Within r²SCAN, MgO₆SnTe (space group P3̄1c) is found to have an average atomic basin volume of magnesium from Bader analysis of 4.4 Å^3, an average atomic basin volume of tin from Bader analysis of 10.1 Å^3, an average atomic basin volume of tellurium from Bader analysis of 8.3 Å^3 and an average atomic basin volume of oxygen from Bader analysis of 12.8 Å^3.
Ca₄Li₂O₁₃Si₄ (space group P1̄) was studied in r²SCAN, where its average atomic basin volume of lithium from Bader analysis equals 3.3 Å^3, its average atomic basin volume of calcium from Bader analysis equals 11.9 Å^3, its average atomic basin volume of silicon from Bader analysis equals 2.8 Å^3 and its average atomic basin volume of oxygen from Bader analysis equals 16.7 Å^3.
azurite (Cu₃(CO₃)₂(OH)₂) was studied in r²SCAN+U, where its average atomic basin volume of copper from Bader analysis equals 10.7 Å^3, its average atomic basin volume of hydrogen from Bader analysis equals 2.1 Å^3, its average atomic basin volume of carbon from Bader analysis equals 3.2 Å^3 and its average atomic basin volume of oxygen from Bader analysis equals 13.6 Å^3.
Within r²SCAN, Ir₅Rh₄ (space group I4/mmm) is found to have an average atomic basin volume of rhodium from Bader analysis of 13.3 Å^3 and an average atomic basin volume of iridium from Bader analysis of 14.6 Å^3.
Na2MoO4 (space group Fd-3m) was studied in r²SCAN, where its average atomic basin volume of sodium from Bader analysis equals 8.1 Å^3, its average atomic basin volume of molybdenum from Bader analysis equals 10.8 Å^3 and its average atomic basin volume of oxygen from Bader analysis equals 16.5 Å^3.
Within r²SCAN, Ba₄Ga₃Mg (space group Pmm2) is found to have an average atomic basin volume of barium from Bader analysis of 35.7 Å^3, an average atomic basin volume of magnesium from Bader analysis of 26.4 Å^3 and an average atomic basin volume of gallium from Bader analysis of 42.7 Å^3.
bismuth(III) selenide (space group P2₁/m) was studied in r²SCAN+rVV10, where its average atomic basin volume of bismuth from Bader analysis equals 24.1 Å^3 and its average atomic basin volume of selenium from Bader analysis equals 35.1 Å^3.
Within r²SCAN, AgAl₃La₂Pd₄ (space group P4̄m2) is found to have an average atomic basin volume of lanthanum from Bader analysis of 22.2 Å^3, an average atomic basin volume of palladium from Bader analysis of 26.1 Å^3, an average atomic basin volume of silver from Bader analysis of 20.3 Å^3 and an average atomic basin volume of aluminum from Bader analysis of 10.5 Å^3.